Simulation summary

Q: What does scalar-relativistic MP2 give for an isolated pair of neutral Se and Sn atoms (lowest electronic state found, head-on collision, by centre-of-mass energy) (remark: not checked against measurements)?
A: The closest-approach distance at 1 eV is 1.799 Å, the closest-approach distance at 3 eV is 1.741 Å, the closest-approach distance at 10 eV is 1.609 Å, the closest-approach distance at 30 eV is 1.410 Å, the closest-approach distance at 100 eV is 1.142 Å and the closest-approach distance at 300 eV is 0.907 Å.

Task: estimate the PBEsol on rescaled r2SCAN geometries result for a free-standing 1.35 nm diameter [100] nanowire of Cu (Fm-3m) (45 atoms per unit cell) (remark: this method missed its lab check on elements' work functions).
Answer: work function Φ 4.45 eV

Q: What does HSE06 on r2SCAN geometries give for a Ga atom (bonded to 6 O; 3.83 Å from the defect) at an O vacancy (charge +2; the missing O was bonded to 4 Ga; nearest metals Ga at 2.1 Å, Ga at 2.2 Å, Ga at 2.3 Å, Ga at 2.4 Å and Ga at 3.3 Å) in am-Ga2O3 (remark: such values missed their lab check; a learned potential made the glass)?
A: The ⁷¹Ga quadrupolar coupling constant C_Q is -15.2 MHz.

Q: What does LDA give for the polar Pca2₁ phase of Hf0.5Zr0.5O2 with 6.25 cat.% Sc and compensating vacancies on 1.56% of O sites (cell relaxed to zero stress, single Hf15Zr15Sc2O63 SQS, all units switched together via the tetragonal structure) (remark: the same calculation in r2SCAN+rVV10 missed its lab check; real films switch at far lower fields)?
A: The intrinsic coercive field from the maximum slope of the switching path, forward is 10.9 MV/cm and the intrinsic Ec from the steepest slope of the path (backward) is 10.7 MV/cm.

Task: estimate the r2SCAN+rVV10 result for Pca2₁ HfO2 with 18.8% Ce on the cation sites (at zero stress, one Hf26Ce6O64 SQS realization, spatially uniform switching, roles of polar and spacer layers exchanged) (remark: another path to the same state is lower).
Answer: transition-state cell volume normalised by the number of cation sites 36.65 Å³ and calculated energy gap (at the transition state) 2.4 eV

Q: What does optB88-vdW//rev-vdW-DF2 give for the reaction Rh(CH2CHCH2)(CO)2(g) + 2 N2O(g) → Rh(s) + CO2(g) + C2H2(g) + 2 CO(g) + 3/2 H2(g) + 2 N2(g) (remark: this method missed its lab check, putting depositions too far uphill)?
A: The ΔE_elec of reaction is -1.37 eV, the Gibbs reaction energy at 200 °C, all gases at 1 bar each is -4.81 eV, the Gibbs reaction energy at 300 °C, all gases at 1 bar each is -5.42 eV and the Gibbs reaction energy at 400 °C, all gases at 1 bar each is -6.03 eV.

Task: estimate the harmonic transition-state theory on r2SCAN+rVV10//rev-vdW-DF2 result for Si2H6(ads) → SiH3SiH2(ads) + H(ads) on TiSi2(111) (C54 phase, Si termination, Br precoverage 8.8 nm⁻²) (cell cross-section 1.36 nm^2) (remark: the same calculation in rev-vdW-DF2 missed its lab check on clean surfaces' barriers; the surface itself rearranges; the layer rearranges into a higher form than its reference, and a lower one may exist; an adsorbed state may be short-lived; the layer has a lower arrangement that the search missed; the search may have missed a lower arrangement of the layer; may include a further rebuilding of the surface; the layer is metastable).
Answer: log10 kb (s⁻¹ per site, unit coverages) at 300 °C 2.7

Q: What does transition-state theory on r2SCAN+rVV10 give for tetrakis(dimethylamido)hafnium adsorbed on a full inhibitor layer of iodoethane (bound by EtI → C2H5* + I*; 1.7 per nm²), less one molecule per cell, on amorphous HfO2 with 6.7 OH/nm² (simulation cell cross-section 1.19 nm²) (remark: not checked against measurements; one patch of a glass that a learned potential made; with estimated vibrations)?
A: The Arrhenius Ea for molecular desorption at 250 °C is 1.49 eV, the log10 of the desorption prefactor of the molecularly adsorbed species in s⁻¹ at 250 °C is 22.8, the common logarithm of k_des in s⁻¹ for the molecularly adsorbed species leaving intact at 150 °C is 5.0, the common logarithm of k_des in s⁻¹ for the molecularly adsorbed species leaving intact at 250 °C is 8.4 and the common logarithm of k_des in s⁻¹ for the molecularly adsorbed species leaving intact at 350 °C is 10.7.

Task: estimate the PBE0-D3(BJ) result for gaseous CoCp(CO)(PEt3).
Answer: shortest Co-C bond length (center to ligand) 1.693 Å, d_max(Co-C), center to ligand 2.092 Å, Co-P bond length (central atom to ligand) 2.121 Å, q(Co) of the central atom, IAO 0.50 e and q_Bader(Co), central atom 0.43 e

Task: estimate the rev-vdW-DF2 result for the reaction SiH3F* → SiH2F* + H* on Ir(211) (remark: not checked against measurements; a pose with a barely broken bond is lower).
Answer: ΔrE for separately adsorbed species -1.86 eV

Task: estimate the r2SCAN+rVV10 result for wurtzite Ga0.75Sc0.25N with compensating vacancies on 2.08% of the cation sites and compensating vacancies on 2.08% of the N sites (stress-free, one quasi-random Ga35Sc12N47 cell, single domain).
Answer: electronic (clamped-ion) part of the piezoelectric coefficient e33 -0.82 C/m², e33 − e33^(0), with e33^(0) the clamped-ion term 2.22 C/m² and clamped-ion C33 369 GPa

Task: estimate the r2SCAN+rVV10 result for P21/c ZrO2 with 6.25% of the cations replaced by Ge (coherent with the (001) plane of the polar phase at +1% biaxial strain, in its own most stable orientation, one SQS supercell (Zr30Ge2O64)).
Answer: effective coordination number of germanium 5.6, mean Ge bond length 1.918 Å, effective coordination number of zirconium 6.5, mean Zr bond length 2.128 Å, effective coordination number of oxygen 3.3 and mean O bond length 2.112 Å

Q: What does HSE06-D3(BJ)//r2SCAN+rVV10 give for the reaction O-SiMe3* + Al2Me6 → O-Al2Me5* + SiMe4 (inhibitor's displacement; following O-H* + SiMe3(NMe2) → O-SiMe3* + HNMe2; the grafted Si is bonded to one O of the surface) on alpha-cristobalite SiO2 (101) surface, single silanol coverage 4.9 /nm² (periodic surface cell, 1.63 nm²) (remark: not checked against measurements)?
A: The adsorption energy before reaction, E(adsorbed) − E(separated) is -0.88 eV, the energy of the separated products relative to the separated reactants is -0.41 eV, the overall reaction energy at the best site found, separated reactants to separated products is -0.79 eV, the energy change from separated reactants to products still adsorbed on the surface is -1.00 eV and the desorption energy of the gaseous product is 0.59 eV.

Task: estimate the r2SCAN + Boltzmann transport with a constant mean free path result for SrOs2P2 (I4/mmm) (r2SCAN structure) (remark: this method missed its lab check).
Answer: apparent Hall density at T = 295 K based on the magnitude of the average RH 3.45 ×10²² cm⁻³ and μH/λ at 295 K (mean free path λ in nm) 0.898 cm2/V·s

Task: estimate the r2SCAN result for interstitial H at the coincidence interface of B20 CoSi(001) with Ru(0001) (lowest-energy site, 1 solute atom per 0.96 nm², 5:15 coincidence of surface unit cells, 11.6° in-plane rotation, Ru strained by 2.5% and -1.4%) (remark: an idealized interface, with no sites tried inside the Ru; the host has moments that may be an artifact; the interface was relaxed in a higher electronic state).
Answer: closest H-Ru separation at the solute atom 1.87 Å, Q_Bader(H solute) -0.23 e and Voronoi volume VV of solute H 7.7 Å³

Q: What does r2SCAN-D4//ωB97X-D3(BJ) give for the gas-phase dissociative electron attachment e⁻ + CoCp(CNMe) → Co(CNMe)⁻ + Cp (CNMe: methyl isocyanide) (remark: not checked against measurements; the double hybrid and the other functionals disagree; a ground state's spin is unsure)?
A: The thermochemical threshold at 0 K is 3.23 eV.